Computed values

We ran PBE0-D3(BJ)/SMD//B3LYP-D4 on HF2⁻-induced rupture of the Si–Si bond in the model SiGe cluster SiH2(OH)-Si(GeH3)3 in water (3 further explicit waters, etchant at 1 mol/L, associative path) (remark: this method missed its lab check) and found that its Gibbs energy barrier at 25 °C (largest rise from the reactants or any minimum reached first) is 60.1 kJ/mol and its log10 of the Eyring rate per bond in s⁻¹ (25 °C, 1 mol/L of etchant) is 2.3.

We ran r2SCAN on diffusion of the pair of substitutional Si and a vacancy on Ti sites in bulk rock-salt TiN (remark: not checked against measurements) and found that its migration barrier is 3.70 eV.

When the reaction OH* + AcOH → OAc* + H2O (AcOH = acetic acid) on Cu2O(100) surface bearing 5.6 bridging OH groups per nm², representing the native oxide of copper (1.43 nm² cell) is calculated with optB88-vdW//r2SCAN+rVV10 (remark: not checked against measurements), the reaction energy (from the separated reactants to the adsorbed products) is -0.43 eV, the reaction energy (from the separated reactants to the separated products) is -0.15 eV and the desorption energy of the gaseous product is 0.29 eV.

When a cluster of 3 Rh atoms on a single layer of 1T-PtSe2 (unreacted with the surface) is calculated with PBEsol (remark: the same calculation in r2SCAN+rVV10 missed its lab check; rests on an intact structure that is metastable against reacting with the surface; the flat form isn't level), the energy of the heaped or upright form less the flat-lying form is 0.35 eV.

When [MoOF4(OH)]²⁻ in aqueous solution (octahedral, doublet) is calculated with B3LYP-D4/C-PCM with no outer waters, the shortest bond length from Mo to F is 1.981 Å, the longest bond length from Mo to F is 2.055 Å, the bond length from Mo to oxo is 1.707 Å and the bond length from Mo to hydroxide is 1.978 Å.

We ran DD-r2SCAN on the manganese interstitial in zinc-blende Si0.5Ge0.5 (an ordered alloy, net spin 5 μB at charge +2 and 4 μB at charge +1) (remark: from an extrapolated curve; such barriers missed their lab check, and real ones can be far lower) and found that its classical capture barrier from the configuration-coordinate curves (electron capture at charge +2) is 1.41 eV.

We ran RPBE//rev-vdW-DF2 on the dissociation of adsorbed RuO4 into adsorbed RuO3 and O on CO-precovered Ru(0001) (5.9 CO per nm²) (1.02 nm² cell) (remark: the clean surface's value is doubtful) and found that its energy of the transition state less that on the clean surface, both relative to the gas is 1.30 eV.

We ran rev-vdW-DF2//r2SCAN+rVV10 on an inhibitor layer of methoxytrimethylsilane (bound by SiMe3(OMe) → SiC4H11O* + ½ H2) on clean Mo(110) (1.54 nm² cell) (remark: r2SCAN+rVV10 missed its lab check on layers' densities and losses; its electronic state is in doubt) and found that its reaction energy per added molecule (from 2.6 to 3.3 per nm²) is 0.82 eV.

When the aq. reaction producing NH3 + In(OH)3(H2O) from H2O + In(OH)2(NH2)(H2O) (undissociated molecules at 1 mol/L in pure water, no explicit solvent) is calculated with LC-ωPBE-D3(BJ)/SMD//B3LYP-D4 (remark: checked against only a few measurements), the Gibbs energy of reaction at 25 °C is 38.6 kJ/mol.

We ran ωB97M-V//ωB97X-D3(BJ) on the gas-phase dissociative electron attachment e⁻ + EtCp → C7H8⁻ (SMILES CCC1=CC=C[C]1) + H (parent molecule: ethylcyclopentadienyl radical) (remark: not checked against measurements) and found that its thermochemical threshold energy at 0 K is 3.25 eV.

We ran CCSD(T)//ωB97X-D3(BJ) on the gas-phase reaction e + Al(NH2)2 → NH2⁺ + Al(NH2) + 2e (remark: not checked against measurements) and found that its thermochemical threshold energy at 0 K is 13.75 eV.

When AlMe2Cl adsorbed on bare monoclinic ZrO2(001) (coverage 0.93 per nm², intact) is calculated with rev-vdW-DF2//r2SCAN+rVV10 (remark: not checked against measurements; the surface is metastable, as it has a lower form; at best metastable, as a reacted form is lower in r2SCAN+rVV10; a bond of the surface opens), the adsorption energy (against half a free [AlMe2Cl]2 molecule) is -2.15 eV.